PBEsol on HSE06 geometries predicts that Ru on Si's site in 3C-SiC (space group F-43m) (3C polytype, charge +1, spin 1/2, about D2d symmetry, nucleus: C with 4 Si at 1.88 to 1.89 Å, 3.63 Å from the atom with the most spin, mean of 4 alike) has an A_iso(¹³C) of 2.17 MHz, a b(¹³C) (where A∥ = a + 2b) of 1.16 MHz and an atomic spin population (Voronoi partitioning) of 0.008 electrons.
r2SCAN on HSE06 geometries gives a Ge substitutional neighboring an O substitutional in carbon (space group Fd-3m, cubic) (charge -1, spin 1/2, about C1 symmetry, nucleus: C with 3 C at 1.48 to 1.49 Å, with the most spin) (remark: in a test radical the isotropic part was over 25% off the all-electron value) an A_iso(¹³C) of 206 MHz and a b(¹³C) (where A∥ = a + 2b) of 75.9 MHz.